Within GGA-PBEsol, B₄Co₃FeY₂ (space group C222) (+1.2% strain applied along the [001] axis) is found to have a density of states N(E) averaged over approximately EF ± 0.2 eV of 0.409 states/eV per atom, a strain energy per atom of 1.656 meV atom⁻¹ and a uniaxial tensile stress (negative in compression) of 4.056 GPa.

copper(I) telluride (space group F4̄3m) was studied in GGA-PBEsol, where its density of states N(E) averaged over approximately EF ± 0.2 eV equals 0.268 states/eV per atom and its ⟨vF⟩ equals 4.995 10⁵ m/s.

Within GGA-PBEsol, ReNiGe (space group F-43m) is found to have a density of states N(E) averaged over approximately EF ± 0.2 eV of 1.587 states/eV per atom, a ⟨vF⟩ of 1.498 10⁵ m/s, a spin polarization around the Fermi energy of -37.10 % and a max. atomic spin moment ms of 0.699 Bohr magnetons.

Within GGA-PBEsol, Bi2Sb2P3Cl3 (space group Cm) is found to have a density of states N(E) averaged over approximately EF ± 0.2 eV of 0.285 states/eV per atom.

NbO₆Pb₂Sn (space group I4/m) (at the lattice parameters of Ba₂NbSnO₆) was studied in GGA-PBEsol, where its density of states N(E) averaged over approximately EF ± 0.2 eV equals 0.165 states/eV per atom.

Within DFT-LDA, Co₂NiSi₆ (space group Immm) is found to have a density of states N(E) averaged over approximately EF ± 0.2 eV of 0.224 states/eV per atom.

Within SCAN, CNTiV (space group R3m) is found to have a density of states N(E) averaged over approximately EF ± 0.2 eV of 0.398 states/eV per atom and a ⟨vF⟩ of 4.505 10⁵ m/s.

bcc silver was studied in r²SCAN, where its density of states N(E) averaged over approximately EF ± 0.2 eV equals 0.271 states/eV per atom, its ⟨vF⟩ equals 14.41 10⁵ m/s, its elastic tensor component C11 equals 95.17 GPa, its elastic tensor component C12 equals 104.6 GPa and its elastic tensor component C44 equals 56.89 GPa.

ZnZr2 (space group I4/mmm) was studied in GGA-PBE, where its density of states N(E) averaged over approximately EF ± 0.2 eV equals 1.092 states/eV per atom and its ⟨vF⟩ equals 3.169 10⁵ m/s.

NiAs-type molybdenum mononitride (space group P6₃/mmc) (+0.75% strain applied along the [11̄00] axis) was studied in r²SCAN, where its density of states N(E) averaged over approximately EF ± 0.2 eV equals 0.443 states/eV per atom and its ⟨vF⟩ equals 7.283 10⁵ m/s.

Within GGA-PBE, famatinite-type Cu₃SbSe₄ (shear strain of +3% between the [110] and [001] directions) is found to have a density of states N(E) averaged over approximately EF ± 0.2 eV of 0.376 states/eV per atom, a strain energy per atom of 1.881 meV atom⁻¹ and a shearing stress of 0.837 GPa.

Fe3CoB4 (space group Pm) (+3% uniaxial strain along [010]) was studied in TPSS, where its density of states N(E) averaged over approximately EF ± 0.2 eV equals 0.625 states/eV per atom, its spin polarization around the Fermi energy equals -60.21 % and its max. atomic spin moment ms equals 1.427 Bohr magnetons.

GdIr₂KSe₆ (space group P4/mmm) was studied in r²SCAN, where its density of states N(E) averaged over approximately EF ± 0.2 eV equals 0.689 states/eV per atom and its spin polarization around the Fermi energy equals -3.05 %.

P₄Re₃V (space group Pmm2) was studied in r²SCAN, where its density of states N(E) averaged over approximately EF ± 0.2 eV equals 0.365 states/eV per atom.

Within GGA-PBEsol, CrN₂Ta (space group P3m1) is found to have a density of states N(E) averaged over approximately EF ± 0.2 eV of 0.471 states/eV per atom, a ⟨vF⟩ of 3.701 10⁵ m/s, a spin polarization around the Fermi energy of -7.26 % and a max. atomic spin moment ms of 1.460 Bohr magnetons.

Within GGA-PBEsol, Ga₂LaPt₃ (space group P6/mmm) (biaxial ε∥ = +2%, (0001) plane) is found to have a density of states N(E) averaged over approximately EF ± 0.2 eV of 0.366 states/eV per atom, a strain energy per atom of 12.15 meV atom⁻¹ and an average in-plane stress (tensile positive) of 5.141 GPa.